DFT results

| Compound | Case | Method | Remark | Result |
|---|---|---|---|---|
| indium gallium oxide (amorphous, 2 In per 1 Ga) | O atom (bonded to 2 In and 1 Ga; 3.58 Å from the defect) at an O vacancy (charge 0; the missing O was bonded to 1 In and 2 Ga; nearest metals In at 1.8 Å, Ga at 1.8 Å, Ga at 2.7 Å, Ga at 3.0 Å and In at 3.6 Å) | LAK on r2SCAN geometries | such values missed their lab check; a learned potential made the glass; the structure isn't a minimum in HSE06; it may ionize in a larger cell; the sign means little, as η is near 1 | ¹⁷O NMR quadrupolar coupling parameter C_Q 4.60 MHz |
| gallium zinc oxide (amorphous, 2 Ga per 1 Zn) | O atom (bonded to 3 Ga; 3.88 Å from the defect) at an O vacancy (charge +2; the missing O was bonded to 2 Ga and 1 Zn; nearest metals Zn at 1.8 Å, Ga at 2.1 Å, Ga at 2.6 Å, Zn at 3.0 Å and Ga at 3.3 Å) | LAK on r2SCAN geometries | such values missed their lab check; a learned potential made the glass | ¹⁷O NMR quadrupolar coupling parameter C_Q 4.37 MHz |
| indium gallium oxide (amorphous, 1 In per 2 Ga) | O atom (bonded to 3 Ga; 2.57 Å from the defect) at an O vacancy (charge +2; the missing O was bonded to 2 Ga; nearest metals Ga at 1.9 Å, Ga at 2.7 Å, Ga at 2.8 Å, In at 2.8 Å and Ga at 3.1 Å) | HSE06 on r2SCAN geometries | such values missed their lab check; a learned potential made the glass | ¹⁷O NMR quadrupolar coupling parameter C_Q 6.83 MHz |
| amorphous In-Ga oxide (In:Ga = 1:5) | O atom (bonded to 1 In and 2 Ga; 3.58 Å from the defect) at an O vacancy holding one H (charge +1; as H on metal; the missing O was bonded to 1 In and 2 Ga; nearest metals Ga at 1.9 Å, Ga at 2.1 Å, In at 2.2 Å, Ga at 3.6 Å and Ga at 3.6 Å) | r2SCAN | such values missed their lab check; a learned potential made the glass | ¹⁷O NMR quadrupolar coupling parameter C_Q 6.11 MHz; η (EFG) 0.35 |
| a-InGaZnO (In:Ga:Zn = 2:3:1) | O atom (bonded to 1 In and 2 Ga at 1.85 to 2.10 Å), no defects, quench #7 | HSE06 on r2SCAN geometries | such values missed their lab check; a learned potential made the glass | ¹⁷O NMR quadrupolar coupling parameter C_Q 4.80 MHz |
| gallium zinc oxide (amorphous, 5 Ga per 1 Zn) | O atom (bonded to 3 Ga and 1 Zn; to 2 Ga and 1 Zn without the defect; 2.22 Å from the defect) at an O vacancy holding one H (charge +1; as H on metal; the missing O was bonded to 3 Ga; nearest metals Ga at 1.6 Å, Ga at 1.9 Å, Ga at 2.3 Å, Ga at 3.2 Å and Ga at 3.6 Å) | LAK on r2SCAN geometries | such values missed their lab check; a learned potential made the glass; includes a lasting rearrangement of the glass | ¹⁷O NMR quadrupolar coupling parameter C_Q 4.00 MHz |
| a-InGaZnO (In:Ga:Zn = 1:4:1) | O atom (bonded to 2 In and 1 Zn; 3.17 Å from the defect) at an O vacancy (charge +2; the missing O was bonded to 1 In, 1 Ga and 1 Zn; nearest metals Ga at 2.4 Å, Zn at 2.6 Å, In at 2.6 Å, Ga at 2.8 Å and Ga at 2.9 Å) | HSE06 on r2SCAN geometries | such values missed their lab check; a learned potential made the glass | ¹⁷O NMR quadrupolar coupling parameter C_Q 5.00 MHz |
| indium gallium oxide (amorphous, 1 In per 1 Ga) | O atom (bonded to 3 In; 2.74 Å from the defect) at an O vacancy (charge +2; the missing O was bonded to 2 In and 2 Ga; nearest metals Ga at 2.0 Å, Ga at 2.1 Å, In at 2.4 Å, In at 2.5 Å and Ga at 3.2 Å) | HSE06 on r2SCAN geometries | such values missed their lab check; a learned potential made the glass | ¹⁷O NMR quadrupolar coupling parameter C_Q 4.62 MHz |